{"compound": "CaNb2O4", "space_group": "Pbcm, orthorhombic", "system": "at 300 kelvin", "method": "r²SCAN", "median heat-carrier MFP [nm]": 68, "median group velocity of heat-carrying phonons [km s⁻¹]": 4.4, "median relaxation time τ of the heat carriers [ps]": 14}
{"compound": "Cs2NaTlF6", "space_group": "Fm-3m, cubic", "method": "r²SCAN", "remark": "without LO-TO splitting", "top zone-centre optical mode [1/cm]": 456}
{"compound": "CuInGeS4", "space_group": "I-4, tetragonal", "method": "r²SCAN", "remark": "signs depend on the cell's orientation", "piezoelectric constant e14 [C m⁻²]": 0.12, "piezoelectric constant e15 [C m⁻²]": 0.12, "piezoelectric constant e31 [C m⁻²]": 0.14, "piezoelectric constant e36 [C m⁻²]": 0.31}
{"compound": "Na2UF6", "space_group": "Immm, orthorhombic", "method": "r²SCAN+U", "Na-projected mean phonon frequency [1/cm]": 167, "U-projected mean phonon frequency [1/cm]": 133, "F-projected mean phonon frequency [1/cm]": 267}
{"compound": "La2Pd2O7", "space_group": "Fd-3m, cubic", "method": "r²SCAN", "highest polar longitudinal optical phonon frequency [1/cm]": 587}
{"compound": "CuMg5O6", "space_group": "C2/m, monoclinic", "method": "r²SCAN", "u_rms(O) along a at 298 K [Å]": 0.068, "O rms displacement from equilibrium along b, ⟨u_b²⟩^(1/2), at 298 K [Å]": 0.065, "rms vibrational amplitude of oxygen in the c direction at 298 K [Å]": 0.068}
{"compound": "Ba2Cu(BO3)2", "space_group": "C2/m", "method": "r²SCAN", "F_vib including zero-point energy at 50 K [meV per atom]": 83, "F_vib including zero-point energy at 100 K [meV per atom]": 81, "F_vib including zero-point energy at 200 K [meV per atom]": 69, "F_vib including zero-point energy at 298 K [meV per atom]": 51, "F_vib including zero-point energy at 600 K [meV per atom]": -38, "F_vib including zero-point energy at 1000 K [meV per atom]": -208}
{"compound": "In2SiTe", "space_group": "I-42d, tetragonal", "system": "hole carriers", "method": "r²SCAN + SOC", "remark": "The undoped crystal's own electrons and holes change the coefficient by 10 μV/K or more up to 10¹⁸ per cm³ at 900 K, and the second set's often at heavier doping and lower temperature too. Those values hang on the gap, and on giving electrons and holes the same relaxation time. r2SCAN usually makes a gap too narrow. HSE06 gives these bands a gap of 0.98 eV", "maximum power factor divided by relaxation time at 300 K [×10¹⁰ W/(m K² s)]": 6.7, "maximum power factor divided by relaxation time at 600 K [×10¹⁰ W/(m K² s)]": 25, "maximum power factor divided by relaxation time at 900 K [×10¹⁰ W/(m K² s)]": 49}
{"compound": "Zn3(AsO4)2·4H2O", "space_group": "P-1, triclinic", "system": "electron carriers", "method": "HSE06 + SOC", "thermopower S with 1e+18 carriers/cm³ at 600 K [μV K⁻¹]": -475, "thermopower S with 1e+19 carriers/cm³ at 600 K [μV K⁻¹]": -280, "thermopower S with 1e+20 carriers/cm³ at 600 K [μV K⁻¹]": -111}
{"compound": "sarcopside Fe3(PO4)2", "space_group": "P21/c, monoclinic", "method": "HSE", "electronic dielectric constant": 3.01, "refraction index": 1.73, "birefringence": 0.068, "R (below Eg)": 0.072, "electronic polarizability volume [Å³ per formula unit]": 14.5, "measured": "refractive index = 1.675 (sarcopside, at 589 nm, least principal value, natural mineral)"}
{"compound": "BaCaMn2O5", "space_group": "P4/mmm, tetragonal", "system": "at 600 kelvin", "method": "r²SCAN+U", "grain-interior phonon thermal conductivity parallel to a at 100 nm grain size [W m⁻¹ K⁻¹]": 4.2, "κL along b in a single 100 nm grain [W m⁻¹ K⁻¹]": 4.2, "κL along c in a single 100 nm grain [W m⁻¹ K⁻¹]": 2.1}
{"compound": "chalcopyrite AgAlTe2", "system": "electron carriers", "method": "PBEsol on HSE06 bands + SOC", "DOS effective mass including valley degeneracy at 300 K [m_0]": 0.14, "300 K effective density of states of the band [×10¹⁹ per cm³]": 0.14, "calculated Seebeck coefficient S at 300 K and 1 × 10¹⁸ cm⁻³ [μV K⁻¹]": -220, "modeled maximum power factor at 300 K [μW/(cm K²)]": 11, "electronic dielectric constant": 7.60, "εs": 9.4}
{"compound": "Ca2BiGaO6", "space_group": "P21/c", "system": "at 300 K", "method": "r²SCAN", "50% thermal conductivity accumulation frequency [1/cm]": 65, "90% thermal conductivity accumulation frequency [1/cm]": 235}
{"compound": "GaPOS3", "space_group": "P1, triclinic", "method": "r²SCAN", "largest linear electro-optic coefficient [pm/V]": 6.24, "largest product of the cubed refractive index and the Pockels coefficient [pm/V]": 62.3, "maximum n³r/ε with ε along the applied field [pm/V]": 7.89}
{"compound": "Fe2GeO4", "space_group": "I41/a", "system": "at 300 K", "method": "r²SCAN+U", "50% thermal conductivity accumulation frequency [1/cm]": 85, "90% thermal conductivity accumulation frequency [1/cm]": 204}
{"compound": "Cu2HgGeSe2S2", "space_group": "Fmm2, orthorhombic", "system": "electron carriers", "method": "r²SCAN + SOC", "remark": "The undoped crystal's own electrons and holes change the coefficient by 10 μV/K or more up to 10¹⁸ per cm³ at 600 K and up to 10¹⁹ at 900 K, and the second set's often at heavier doping and lower temperature too. Those values hang on the gap, and on giving electrons and holes the same relaxation time. r2SCAN usually makes a gap too narrow. HSE06 gives these bands a gap of 0.81 eV", "thermopower S with 1e+18 carriers/cm³ at 600 K [μV K⁻¹]": -137, "thermopower S with 1e+19 carriers/cm³ at 600 K [μV K⁻¹]": -135, "thermopower S with 1e+20 carriers/cm³ at 600 K [μV K⁻¹]": -94}
{"compound": "SrRhF6", "space_group": "P-1, triclinic", "method": "r²SCAN", "dω_max/dP [cm-1/GPa]": 3.7, "Grüneisen constant of the highest-frequency vibration": 0.32, "smallest Gruneisen parameter of phonon modes at 50 cm-1 and above": 0.26, "incompressibility [GPa]": 51}
{"compound": "K4ZnP2", "space_group": "R-3m, rhombohedral", "method": "r²SCAN+rVV10", "rms vibrational amplitude of potassium in the c direction at 298 K [Å]": 0.199, "root-mean-square displacement of potassium perpendicular to the c axis at 298 K [Å]": 0.161, "rms vibrational amplitude of zinc in the c direction at 298 K [Å]": 0.132, "root-mean-square displacement of zinc perpendicular to the c axis at 298 K [Å]": 0.138, "rms vibrational amplitude of phosphorus in the c direction at 298 K [Å]": 0.133, "root-mean-square displacement of phosphorus perpendicular to the c axis at 298 K [Å]": 0.153}
{"compound": "CaPt3O6", "space_group": "Cmmm", "method": "r²SCAN", "hull distance [meV per atom]": 0.0, "cohesive energy of the solid [eV/atom]": 4.86, "ρ [g/cm^3]": 10.08, "formation energy with SOC [eV/atom]": -1.256}
{"compound": "CuNb2O6", "space_group": "P-1", "method": "r²SCAN", "ΔEf [eV/atom]": -2.39}
{"compound": "Tl3VO4", "space_group": "Imm2, orthorhombic", "system": "hole carriers", "method": "HSE06 + SOC", "maximum power factor divided by relaxation time at 300 K [×10¹⁰ W/(m K² s)]": 12, "maximum power factor divided by relaxation time at 600 K [×10¹⁰ W/(m K² s)]": 34, "maximum power factor divided by relaxation time at 900 K [×10¹⁰ W/(m K² s)]": 48}
{"compound": "NaCaIrH6", "space_group": "F-43m", "method": "r²SCAN", "cell volume per atom [A^3/atom]": 10.3}
{"compound": "TeO3", "space_group": "R-3c, rhombohedral", "system": "electron carriers", "method": "HSE06 + SOC", "thermopower S with 1e+18 carriers/cm³ at 900 K [μV K⁻¹]": -558, "thermopower S with 1e+19 carriers/cm³ at 900 K [μV K⁻¹]": -361, "thermopower S with 1e+20 carriers/cm³ at 900 K [μV K⁻¹]": -177}
{"compound": "Ba2SiSe4", "space_group": "P21/m, monoclinic", "system": "hole carriers", "method": "r²SCAN + SOC", "thermopower S with 1e+18 carriers/cm³ at 600 K [μV K⁻¹]": 641, "thermopower S with 1e+19 carriers/cm³ at 600 K [μV K⁻¹]": 443, "thermopower S with 1e+20 carriers/cm³ at 600 K [μV K⁻¹]": 250, "thermopower S with 1e+21 carriers/cm³ at 600 K [μV K⁻¹]": 85}